1. In7GaZrSe7 (indium gallium zirconium selenide) (P3m1): HSE06 hybrid DFT calculated band gap 0.00 eV
2. Ge2O6TaTi (Fm-3m), at 4 GPa: SevenNet-l3i5 (machine-learned potential) cell volume per atom 12.2 Å^3/atom
3. TiO2(B) (C2/m): HSE06 hybrid DFT calculated direct gap Eg,dir 4.500 eV [observed: TiO2 (anatase, I41/amd): smallest direct gap = 3.5 eV]
4. CoB (Pnma), -1.2% uniaxial strain along [010]: PET-OMat-S (machine-learned potential) total energy per atom referenced to zero strain 1.283 meV per atom, uniaxial stress (tension positive) -4.317 GPa
5. Zr4CP4 (I4/mmm): DFT (PBEsol) elastic stiffness coefficient c11 150.8 GPa, elastic stiffness coefficient c12 104.8 GPa, elastic stiffness coefficient c13 63.44 GPa, elastic stiffness coefficient c33 99.90 GPa, elastic stiffness coefficient c44 0.15 GPa
6. Zr2TiSiO8 (I-4m2), +1% biaxial strain in the (001) plane: rigid-ion Morse (force field) total energy per atom referenced to zero strain 3.586 meV per atom, mean in-plane stress σ∥ (positive = tensile) 4.849 GPa
7. FeNiB2 (Pmn21): DFT (PBE) lattice parameter along the a axis 3.073 angstrom, b-axis length 5.201 angstrom, c-axis length 3.963 angstrom, volumetric mass density 7.140 g/cc, mean nearest-neighbor separation 1.967 angstrom, distance from nickel to the closest atom in its first coordination shell 2.137 angstrom
8. 4H-silicon: r2SCAN meta-GGA calculated band gap 0.77 eV [observed: Si (phase not stated): band gap = 1.12 eV (indirect, intrinsic)]